We ran r²SCAN on rhombohedral Fe7Pt6 intermetallic in R-3m and found that its formation energy is -0.19 eV per atom.

We ran r2SCAN+rVV10 on triclinic C23H40N2O5 in P1 and found that its formation energy is -0.27 eV per atom.

When rhombohedral Ni2CrTi3(PO4)6 in R3 is calculated with r2SCAN+U, the formation energy is -2.57 eV per atom.

When tetragonal SrZnPF in P4/nmm is calculated with r²SCAN, the formation energy is -2.12 eV per atom.

We ran r²SCAN on tetragonal YAl8 intermetallic in I4/mmm and found that its formation energy is -0.09 eV per atom.

We ran r²SCAN on cubic Ca6SbO8 in Fm-3m and found that its formation energy is -2.84 eV per atom.

We ran r²SCAN on tetragonal Ba2Pd3InSn4 intermetallic in P-4m2 and found that its formation energy is -0.69 eV per atom.

When rhombohedral NaBaB9O15 in R3c is calculated with r²SCAN, the formation energy is -2.69 eV per atom.